Simulation summary

Within hybrid DFT (HSE06), the LuAu3 (100) surface (Pmmn) (t_film = 4.9 Å) is found to have a computed band gap of 0.00 eV.
Mg substituting for Ti in D022 TiAl3 (I4/mmm) (20% Mg) was studied in hybrid DFT (HSE06), where its mean density of states in a window of roughly ±0.4 eV centred on EF equals 0.291 states/eV per atom.
Within DFT (r2SCAN), the neutral Ba vacancy (V_Ba) (6-fold site) in Ba4NiO6 (R-3c) (44-atom supercell) is found to have an average outward movement of the atoms coordinating the defect site of 0.029 Å and a largest host-atom relaxation distance of 0.147 Å.
A Tl-on-In substitution (Tl_In) (site 1 of 2) in Mg12AuIn3 (P4/mmm) (1 of 6 replaced) was studied in DFT (PBEsol), where its substitution energy E_sub equals 0.12 eV.
Within vdW-DF2, a neutral Y vacancy (17-fold site) in Y3Zn9Al2 (C2/m) (28-atom cell, from the pure elements) (remark: doubtful: it includes the strain energy of another functional's geometry) is found to have a formation energy of 1.94 eV.
Within r2SCAN+rVV10, the Sc2Ge (001) surface (P4/nmm) (t_film = 22.3 Å) is found to have a mean density of states in a window of roughly ±0.2 eV centred on EF of 0.556 states/eV per atom.
Within mBEEF, the (100) surface of Rb2MgCl2I2 (I4/mmm) (12.7 Å film) is found to have a valence band maximum below the vacuum level of 5.79 eV.
A Ba-on-La substitution (Ba_La) in SrLa2O4 (Fd-3m) (1 of 8 replaced) was studied in DFT (r2SCAN), where its total spin magnetic moment of the cell equals 0.999 μ_B and its max. atomic spin moment ms equals 0.209 μ_B.
Within hybrid DFT (HSE06), Mo substituting for Al (next to 8 Al and 4 Ti) in TiAl2 (I41/amd) (1 in 16) (remark: doubtful: it includes the strain energy of another functional's geometry) is found to have a substitution energy E_sub of 0.65 eV.
Within DFT (r2SCAN), Mg2Pb5S4Se3 (Cm) is found to have a cell parameter a of 7.136 Å, a b of 4.120 Å and a unit-cell parameter c of 24.17 Å.
the Sr2P (10-11) surface (R-3m) (t_film = 11.2 Å) was studied in MACE-MPA-0 (machine-learned potential), where its surface energy equals 0.45 J/m^2.
Within r2SCAN+rVV10, the Ti3Cu2O (001) surface (P4_132) (t_film = 8.3 Å) is found to have a vacuum work function of 3.92 eV.
Cl substituting for Te (next to 3 Hg and 1 Mg) in MgHg2STe2 (Cm) (1 in 12) was studied in hybrid DFT (HSE06) (remark: doubtful: it includes the strain energy of another functional's geometry), where its substitution energy E_sub equals -0.20 eV.
ordered Hf1.5Ti0.5CN (P4/mmm) was studied in TM, where its mean density of states in a window of roughly ±0.4 eV centred on EF equals 0.280 states/eV per atom.
Within MACE-MPA-0 (machine-learned potential), Na5CuN2 (I4/mmm) (remark: doubtful: the cell and its end members may not have kept one structure) is found to have a Cu3N–Na3N mixing energy (Pm-3m endmembers as reference) of -141.0 meV/atom.
the Ag4Al5 (100) surface (I4/mmm) (t_film = 12.8 Å) was studied in DFT (PBEsol), where its vacuum work function equals 4.21 eV.
Within DFT (PBEsol), the neutral Se vacancy (V_Se) (site 3 of 3) in CoCr2SSe3 (P1) (28-atom supercell) (remark: doubtful) is found to have an average outward movement of the atoms coordinating the defect site of 0.104 Å and a largest host-atom relaxation distance of 0.211 Å.
Within r2SCAN+SOC, the MgHfSn2 (10-10) surface (R-3m) (t_film = 8.6 Å) is found to have a mean density of states in a window of roughly ±0.2 eV centred on EF of 0.395 states/eV per atom.
Within MACE-MPA-0 (machine-learned potential), Ti2V2Mn (I4/mmm) is found to have a shear modulus (VRH average) of 41.94 GPa, a VRH Young's modulus of 114.0 GPa, a second-order elastic constant C11 of 221.4 GPa, a second-order elastic constant C12 of 80.60 GPa, a second-order elastic constant C13 of 90.23 GPa and a second-order elastic constant C33 of 248.3 GPa.
Within DFT (PBEsol), ordered Mg0.25Zn0.5Hg0.25Se0.25Te0.75 (Pm) is found to have a shear modulus (VRH average) of 17.93 GPa, a VRH Young's modulus of 47.66 GPa, a max. Γ phonon freq. (computed cell) of 275.1 cm⁻¹, a MgZn3SeTe3–MgHg3SeTe3 mixing energy (Pmm2 endmembers as reference) of 4.021 meV/atom, a Poisson's ratio from the Hill-averaged bulk and shear moduli of 0.329 and a longitudinal wave velocity of the polycrystalline aggregate of 3.481 km/s.
Bi2S2Se (R-3m) was studied in PBEsol+D3(BJ) (remark: doubtful), where its orientationally averaged effective hole mass (harmonic average) equals 0.576 m0.
Within PET-OMat-S (machine-learned potential), ZrCuAl (P-62m) is found to have a shear modulus (VRH average) of 58.49 GPa, a VRH Young's modulus of 150.2 GPa, a second-order elastic constant C11 of 177.8 GPa, a second-order elastic constant C12 of 65.54 GPa, a second-order elastic constant C13 of 100.6 GPa and a second-order elastic constant C33 of 157.2 GPa.
Within DFT (PBEsol), the Mg5HfAu6 (100) surface (C2/m) (t_film = 7.0 Å) is found to have a surface energy of 0.96 J/m^2.
Within hybrid DFT (HSE06), the neutral Sn vacancy (V_Sn) in SrRhSn (P4/nmm) (24-atom supercell, referenced to the pure elements) (remark: doubtful: it includes the strain energy of another functional's geometry) is found to have a formation energy of 2.66 eV.